First-principles data

| compound | case | theory | remark | initial-state ΔBE(Ga 1s) vs. the Ga mean in the defect-free film [eV] | initial-state Ga 1s core-level shift (CLS) from the same atom's binding energy in the pristine structure [eV] |
|---|---|---|---|---|---|
| InGaZnO4 in the amorphous state | Ga atom (bonded to 5 O; 3.81 Å from the defect) at interstitial H (charge +1; as a hydroxyl; nearest metals Zn at 2.5 Å, Zn at 2.5 Å, In at 2.6 Å, In at 2.8 Å and In at 3.1 Å) | DFT-r2SCAN | not checked against measurements; a learned potential made the glass; includes a lasting rearrangement of the glass; without the cell's charged background, about 0.2 eV higher per unit of positive charge; with the core hole its sign may differ | 0.29 | 0.19 |